{"formula": "distrontium stannate", "sg": "Cmce", "xc": "r²SCAN+D3(BJ)-ATM", "formation energy per atom [eV per atom]": -2.7}
{"formula": "Hf2PdN", "sg": "R-3m", "xc": "LDA", "formation energy per atom [eV per atom]": -1.3}
{"formula": "SrMgO2", "sg": "P4/nmm", "xc": "GGA-PBEsol", "formation energy per atom [eV per atom]": -2.7}
{"formula": "Ge7Si", "sg": "R3m", "xc": "HSE", "formation energy per atom [eV per atom]": 0.0}
{"formula": "NbWIrO9", "sg": "P3m1", "xc": "HSE", "formation energy per atom [eV per atom]": -1.5}
{"formula": "NiPtAl2", "sg": "I-4m2", "xc": "r²SCAN+rVV10", "formation energy per atom [eV per atom]": -0.8}
{"formula": "CaAu5", "sg": "P6/mmm", "xc": "r²SCAN", "formation energy per atom [eV per atom]": -0.4}
{"formula": "Rb2AgTlI4", "sg": "P2/m", "xc": "r²SCAN+rVV10+SOC", "formation energy per atom [eV per atom]": -1.2}
{"formula": "NaBeP", "sg": "P-6m2", "xc": "AM05", "formation energy per atom [eV per atom]": -0.4}
{"formula": "Hf4SiC2S", "sg": "P-6m2", "xc": "GGA-PBEsol", "formation energy per atom [eV per atom]": -1.1}
{"formula": "CoSF", "sg": "P3m1", "xc": "RPA@PBEsol", "remark": "doubtful: it includes the strain energy of another functional's geometry", "formation energy per atom [eV per atom]": -1.0}
{"formula": "Cd3InGa8", "sg": "P-4m2", "xc": "GGA-PBEsol", "formation energy per atom [eV per atom]": 0.1}
{"formula": "LiBeP", "sg": "P63/mmc", "xc": "PET-OMat-S (machine-learned potential)", "formation energy per atom [eV per atom]": -0.6}
{"formula": "MoZn3", "sg": "Pmm2", "xc": "HSE", "remark": "doubtful: it includes the strain energy of another functional's geometry", "formation energy per atom [eV per atom]": 0.2}
{"formula": "CsGeF3", "sg": "R3c", "xc": "LDA", "remark": "doubtful: it includes the strain energy of another functional's geometry", "formation energy per atom [eV per atom]": -2.6}
{"formula": "Rb2ScInBr6", "sg": "R-3", "xc": "r²SCAN+D3(BJ)-ATM+SOC", "formation energy per atom [eV per atom]": -1.9}
{"formula": "IrPtCu6", "sg": "P4/mmm", "xc": "HSE", "remark": "doubtful: it includes the strain energy of another functional's geometry", "formation energy per atom [eV per atom]": 0.0}
{"formula": "AlIn3AsBi3", "sg": "Pmm2", "xc": "r²SCAN", "formation energy per atom [eV per atom]": -0.1}
{"formula": "Na2Cu2ZrO4", "sg": "C2/m", "xc": "HSE", "formation energy per atom [eV per atom]": -1.8}
{"formula": "LaNiGa3", "sg": "I4mm", "xc": "MACE-MPA-0 (machine-learned potential)", "formation energy per atom [eV per atom]": -0.6}
{"formula": "Ti2Mo2SSe7", "sg": "P3m1", "xc": "HSE", "remark": "doubtful: it includes the strain energy of another functional's geometry", "formation energy per atom [eV per atom]": -0.9}
{"formula": "ZrIn2Ga", "sg": "I4/mmm", "xc": "OFR2", "formation energy per atom [eV per atom]": -0.4}
{"formula": "AgPt3", "sg": "Pmmm", "xc": "LDA", "formation energy per atom [eV per atom]": 0.0}
{"formula": "MgGa2Se2Te2", "sg": "C2", "xc": "LDA", "formation energy per atom [eV per atom]": -0.6}